Formula  Space group  Method  Remark  Formation enthalpy [eV per atom]
Ag1 O1 Sc1 Se1  P4/nmm, tetragonal  GGA-PBEsol  -  -1.8
C3 Si2  Imma, orthorhombic  rVV10  -  0.4
Bi1 Cu2 Te4 Y1  P2/m, monoclinic  N12  -  -0.4
Al1 O3 Sn1  P-31m, trigonal  r²SCAN+D3(BJ)  -  -2.4
C1 Cu1 Y1  P42/mmc, tetragonal  PET-OMat-S (machine-learned potential)  -  -0.2
Ag1 Cd3 Cu1 Y3 Zn1  P-6, hexagonal  PET-OMat-S (machine-learned potential)  -  -0.3
Pb2 Sc6 Sn1 Zn6  C2/m, monoclinic  HSE  doubtful: it includes the strain energy of another functional's geometry  -0.4
Ge1 La1 Pd3  Imma, orthorhombic  vdW-DF-cx  doubtful: it includes the strain energy of another functional's geometry  -0.7